Simulation summary

With PBEsol, we obtain for the Mn-Fe-Co-Pt compound MnFe$_{3}$Co$_{3}$Pt (Pmm2) (biaxially strained by +2.4% in the (010) plane) a total magnetic moment per atom of 1.96 μ_B/atom. With rVV10, we obtain for C9H7Bi3 (P-1) a N(E) within ~0.4 eV of E$_{F}$ of 0.137 states/eV per atom. With PBEsol+DMFT, we obtain for Ti2CrN3 (I4/mmm) (-2.25% biaxial strain in the (001) plane) a highest long-lived on-site d-electron moment in the paramagnetic (PM) phase of 1.501 μB and a largest instantaneous d-electron local moment of 2.203 μB. Calculations on the magnesium zinc platinum silicide MgZnPt$_{3}$Si (R3m) with PET-OMAD-S (machine-learned potential) yield a lowest optical-branch frequency at the BZ center (negative for an imaginary mode) of -62.33 1/cm.